DFT results

DFT-r2SCAN gives hexagonal TiNb₃S₆ (space group P6₃22, No. 182) (wavelength: 920, thickness: 10) a reflectance R at λ = 920 nm of 40 %, a plasmonic quality factor −ε_1/ε_2 at 920 nm of 0.00, a CIE L* of 70, an a* (CIE 1976 L*a*b*) of 2, a b* color value (+ yellow, − blue) of 6 and a CIE 1976 a,b chroma of 6.